First-principles data

GGA-PBEsol gives LiPd2Cu9 (space group P-3m1) a K0 of 152 GPa. PET-OMat-S (machine-learned potential) gives ordered Al0.5Ga0.5Pd (space group Cmcm, orthorhombic) a K0 of 137 GPa. GGA-PBEsol predicts that PdCoHf2Ge2 (space group P3m1, trigonal) has a K0 of 163 GPa. GGA-PBEsol gives Cs2CdTe2 (space group Ibam) a K0 of 15 GPa. HSE03 gives Zr3Ca2SrN6 (space group C2/m, monoclinic) a K0 of 172 GPa. GGA-PBEsol predicts that Ga2Sc6O (space group Fm-3m, cubic) has a K0 of 87 GPa. GGA-PBEsol gives PtAgNaF6 (space group P312, trigonal) a K0 of 26 GPa. GGA-PBEsol gives Ti3TaC4 (space group Cmmm, orthorhombic) a K0 of 286 GPa.